* m-zirconia, Ag incorporated on the Zr sublattice (AgZr), charge +2, spin 1/2, about C1 symmetry, nucleus: Zr with 7 O at 2.03 to 2.28 Å, 2.17 Å from the atom with the most spin: HSE06 (remark: a lower, rearranged state exists; the isotropic part is numerically unsure by about 3 MHz; the isotropic part lacks core polarization) ⁹¹Zr isotropic hyperfine coupling constant 11.9 MHz